amorphous In-Zn oxide (In:Zn = 1:1), O atom (bonded to 3 In and 1 Zn at 1.93 to 2.50 Å), defect-free, quenched sample 2; r2SCAN (remark: such values missed their lab check; a learned potential made the glass); ¹⁷O NMR quadrupolar coupling parameter C_Q: 2.75 MHz; quadrupolar asymmetry: 0.49
subsurface interstitial B under the ferromagnetic Co(0001) surface, B areal density 2.1 nm⁻², energetically preferred site between 2.15 and 4.3 Å deep; BEEF-vdW on rescaled rev-vdW-DF2 geometries (remark: the same calculation in rev-vdW-DF2 missed its lab check on pure metals); absorption energy of B relative to BH3(g) − 3/2 H2(g) (negative = exothermic): -0.10 eV; energy with respect to surface-adsorbed B: -0.02 eV
YF3 (010) surface, ligand transfer F* + Hhfac → hfac* + HF, which hands hfac to a top Y atom (originally bonded to 8 F), 1.66 nm² surface cell; transition-state theory on ωB97M-V//r2SCAN+rVV10 (remark: r2SCAN+rVV10 missed its lab check on barriers; the products lie above the transition state); base-10 logarithm of the forward rate per unoccupied site in s⁻¹, from the gas at 1 Torr, 250 °C: 4.4; base-10 logarithm of the forward rate per unoccupied site in s⁻¹, from the gas at 1 Torr, 350 °C: 3.7; log10 of the rate constant (s⁻¹) from the adsorbed state at 150 °C: 4.9; log10 of the rate constant (s⁻¹) from the adsorbed state at 250 °C: 6.5; log10 of the rate constant (s⁻¹) from the adsorbed state at 350 °C: 7.6
B1-MgO/B1-BeO (110) superlattice, 7:1 cation layers per repeat, no external stress; HSE06 on r2SCAN+rVV10 geometries (remark: not checked against measurements); ΔE vs. 0.875 rocksalt MgO + 0.125 wurtzite BeO: 126.9 meV per formula unit